rhombohedral AlInLa₂O₆ [R3̄, no. 148] / r2SCAN meta-GGA (remark: doubtful: the cell and its end members may not have kept one structure) / formation energy referenced to the R3̄c phases of LaAlO₃ and LaInO₃ 24.57 meV/atom